DFT results

| crystal | space group | method | remark | E_f [eV per atom] |
|---|---|---|---|---|
| Pb₄MgSe₂Te₃ | R3m | HSE06 | - | -0.62 |
| HfGe₂N₄ | I4̄2d | r2SCAN | - | -0.59 |
| K2TiCl2I4 | C2/m | r2SCAN+D3(BJ)-ATM | - | -1.69 |
| YAgTe₂ (yttrium silver telluride) | P4̄2₁m | PET-MAD-S 1.6 (machine-learned potential) | - | -1.12 |
| Cd₄MgSe₄Te | Imm2 | r2SCAN+rVV10 | - | -0.80 |
| intermetallic Sc₂CrMn₂Fe | C2/m | r2SCAN | doubtful | -0.09 |
| Pb5SSeTe3 | R3m | optB88-vdW | doubtful: it includes the strain energy of another functional's geometry | -0.49 |
| AlGaSbBi | I2₁2₁2₁ | r2SCAN | - | -0.12 |